DFT results

ordered Mg$_{0.5}$Zn$_{0.5}$O [Pmmn, no. 59] was studied in r2SCAN meta-GGA, where its vertical energy gap from the conduction band edge to the next band up equals 3.52 eV, its smallest separation ΔE$_{min}$ to the next band for near-edge hole states equals 0.00 eV, its minimum eigenvalue of the hole effective-mass tensor equals 0.71 m0, its highest hole effective mass in any crystal direction equals 6.24 m0, its absolute VBM offset between spin channels equals 0.00 eV and its energy separation to the next band at the valence band maximum equals 0.25 eV.
Within r2SCAN meta-GGA, Y2AgAlO5 [P-6m2] is found to have a vertical energy gap from the conduction band edge to the next band up of 1.46 eV, a smallest separation ΔE$_{min}$ to the next band for near-edge hole states of 0.45 eV, a minimum eigenvalue of the hole effective-mass tensor of 2.45 m0, a highest hole effective mass in any crystal direction of 21.7 m0, an absolute VBM offset between spin channels of 0.00 eV and an energy separation to the next band at the valence band maximum of 0.45 eV.
Within r2SCAN+rVV10, CaTe [P6$_3$/mmc, no. 194] is found to have a vertical energy gap from the conduction band edge to the next band up of 0.44 eV, a smallest separation ΔE$_{min}$ to the next band for near-edge hole states of 0.91 eV, a minimum eigenvalue of the hole effective-mass tensor of 0.20 m0, a highest hole effective mass in any crystal direction of 0.75 m0, an absolute VBM offset between spin channels of 0.00 eV and an energy separation to the next band at the valence band maximum of 1.06 eV.
Within r2SCAN+rVV10, LiCaTeI [P-3m1, no. 164] is found to have a vertical energy gap from the conduction band edge to the next band up of 0.14 eV, a smallest separation ΔE$_{min}$ to the next band for near-edge hole states of 0.00 eV, a minimum eigenvalue of the hole effective-mass tensor of 0.81 m0, a highest hole effective mass in any crystal direction of 26.77 m0, an absolute VBM offset between spin channels of 0.00 eV and an energy separation to the next band at the valence band maximum of 0.00 eV.